Calculated properties

1. amorphous Al3O3N, reaction Al-N + H2O → Al-OH + H-N of one molecule with one Al-N bond, at one 1.78 Å bond picked as typical, with the attacked Al bonded to 2 O and 2 N, and the leaving N to 4 Al at angles of 94°, 110° and 116° to the bond, with the molecule beside it, before it reacts: r²SCAN+rVV10 (remark: a learned potential made the glass; other bonds change too) leaving-group distance d(Al–N_lg) at the attacked Al 1.81 angstrom, distance from the molecule-derived O to the attacked Al site 2.17 angstrom, distance between the O of the molecule and the transferred H 1.03 angstrom, N(leaving)–H(transferred) distance 2.57 angstrom
2. amorphous AlN, reaction Al-N + H2 → Al-H + H-N of one molecule with one Al-N bond, at one 1.97 Å bond picked as typical, with the attacked Al bonded to 4 N, and the leaving N to 4 Al at angles of 89°, 107° and 112° to the bond, with the molecule beside it, before it reacts: r²SCAN+rVV10 (remark: a learned potential made the glass) leaving-group distance d(Al–N_lg) at the attacked Al 1.99 angstrom, d(Al–H) between the attacked atom and the attacking atom from the molecule 2.69 angstrom, distance between the attacking H of the molecule and the transferred H 0.75 angstrom, N(leaving)–H(transferred) distance 2.51 angstrom